Computed values

According to r2SCAN, C2Hf7N2Zr (C2) has an average bond length from Zr to its 3 closest atoms of 2.291 Å and an average bond length from Hf to its 3 closest atoms of 2.244 Å.
According to r2SCAN, the hafnium zirconium oxide HfZr7O4 (Cm) has an average bond length from Zr to its 3 closest atoms of 2.294 Å and an average bond length from Hf to its 3 closest atoms of 2.267 Å.
At the r2SCAN level, the hafnium zirconium sulfide HfZrS (Imm2) shows an average bond length from Zr to its 3 closest atoms of 2.646 Å.